| Crystal | System | Functional | Remark | Isotropic ²⁷Al hyperfine coupling a [MHz] | Axial ²⁷Al hyperfine coupling b (A∥ = a + 2b) [MHz] |
|---|---|---|---|---|---|
| α-Al2O3 | Al-site Zr adjacent to Al-site Zr, charge -1, spin 1/2, about Ci symmetry, nucleus: Al with 6 O at 1.83 to 2.11 Å, 2.77 Å from the atom with the most spin, mean of 2 alike | HSE06 | the isotropic part lacks core polarization | 5.25 | 0.71 |